Calculated properties

r²SCAN+rVV10 predicts that a-ITO (Sn:In = 68:32) (remark: a learned potential made the glass) has a mass density of 6.711 g/cc, a Young modulus of 118 GPa, an avg. CN of cations of 5.85, an average bond length d_avg of 2.100 angstrom and a formation energy per atom (E_form) of -1.76 eV per atom.

r²SCAN+rVV10 gives a-Ge–Te–S (14 at.% Ge, 62 at.% Te and 24 at.% S) (remark: a learned potential made the glass) a mass density of 4.881 g/cc, a Young modulus of 20.2 GPa, a ⟨CN⟩ of 2.38, an average bond length d_avg of 2.575 angstrom and a formation energy per atom (E_form) of -0.0239 eV per atom.

r²SCAN+rVV10 predicts that amorphous silicon magnesium yttrium oxide (Mg/(Si+Mg+Y) = 0.32, Y/(Si+Mg+Y) = 0.12) (remark: a learned potential made the glass) has a mass density of 2.962 g/cc, a Young modulus of 85.0 GPa, an avg. CN of cations of 4.51, an average bond length d_avg of 1.870 angstrom and a formation energy per atom (E_form) of -3.08 eV per atom.

r²SCAN+rVV10 predicts that amorphous aluminum silicon potassium oxide (Si/(Al+Si+K) = 0.26, K/(Al+Si+K) = 0.16) (remark: a learned potential made the glass) has a mass density of 2.520 g/cc, a Young modulus of 69.1 GPa, an avg. CN of cations of 4.69, an average bond length d_avg of 2.042 angstrom and a formation energy per atom (E_form) of -3.03 eV per atom.

r²SCAN+rVV10 predicts that a-Si–Sb–Se (24 at.% Si, 17 at.% Sb and 59 at.% Se) (remark: a learned potential made the glass) has a mass density of 3.853 g/cc, a Young modulus of 12.6 GPa, a ⟨CN⟩ of 2.66, an average bond length d_avg of 2.415 angstrom and a formation energy per atom (E_form) of -0.303 eV per atom.

r²SCAN+rVV10 gives amorphous niobium tungsten tellurium oxide (Nb/(Nb+W+Te) = 0.07, W/(Nb+W+Te) = 0.05) (remark: a learned potential made the glass) a mass density of 5.575 g/cc, a Young modulus of 46.8 GPa, an avg. CN of cations of 4.24, an average bond length d_avg of 1.959 angstrom and a formation energy per atom (E_form) of -1.31 eV per atom.

r²SCAN+rVV10 gives amorphous calcium silicon oxide (Si/(Ca+Si) = 0.5) (remark: a learned potential made the glass) a mass density of 2.817 g/cc, a Young modulus of 72.1 GPa, an avg. CN of cations of 5.06, an average bond length d_avg of 2.085 angstrom and a formation energy per atom (E_form) of -3.22 eV per atom.

r2SCAN predicts that amorphous Co–Hf–Ni alloy (66 at.% Co, 20 at.% Hf and 14 at.% Ni) (remark: a learned potential made the glass) has a mass density of 10.78 g/cc, a ⟨CN⟩ of 12.4, an average bond length d_avg of 2.628 angstrom and a formation energy per atom (E_form) of -0.0929 eV per atom.

r²SCAN+rVV10 gives amorphous Al82Ta18 oxide (remark: a learned potential made the glass) a mass density of 4.552 g/cc, a Young modulus of 148 GPa, an avg. CN of cations of 4.83, an average bond length d_avg of 1.848 angstrom and a formation energy per atom (E_form) of -3.17 eV per atom.

r²SCAN+rVV10 gives amorphous tin zinc gallium oxide (Zn/(Sn+Zn+Ga) = 0.34, Ga/(Sn+Zn+Ga) = 0.26) (remark: a learned potential made the glass) a mass density of 5.981 g/cc, a Young modulus of 115 GPa, an avg. CN of cations of 5.02, an average bond length d_avg of 2.003 angstrom and a formation energy per atom (E_form) of -1.77 eV per atom.

r²SCAN+rVV10 gives amorphous hafnium zirconium aluminum oxide (Zr/(Hf+Zr+Al) = 0.28, Al/(Hf+Zr+Al) = 0.12) (remark: a learned potential made the glass) a mass density of 7.854 g/cc, a Young modulus of 147 GPa, an avg. CN of cations of 6.28, an average bond length d_avg of 2.095 angstrom and a formation energy per atom (E_form) of -3.65 eV per atom.

r2SCAN predicts that amorphous Fe–Co–B alloy (62 at.% Fe, 24 at.% Co and 14 at.% B) (remark: a learned potential made the glass) has a mass density of 7.727 g/cc, a ⟨CN⟩ of 12.4, an average bond length d_avg of 2.494 angstrom and a formation energy per atom (E_form) of 0.0350 eV per atom.